Simulation summary

compound  space group  case  theory  Ag-Sn bond length (most elongated bond of this type) under a shear strain of 0% [angstrom]  Ag-Sn bond length (most elongated bond of this type) under a shear strain of 1.4% [angstrom]  Ag-Sn bond length (most elongated bond of this type) under a shear strain of 3.5% [angstrom]  Ag-Sn bond length (most elongated bond of this type) under a shear strain of 7% [angstrom]  Ag-Sn bond length (most elongated bond of this type) under a shear strain of 8.8% [angstrom]  Ag-Sn bond length (most elongated bond of this type) under a shear strain of 9.6% [angstrom]
Ag3Sn  Pmmn  D0a structure, axes b < c < a, in shear on (010) along [100], other stresses relaxed  r²SCAN  2.970  2.988  3.018  3.077  3.110  3.128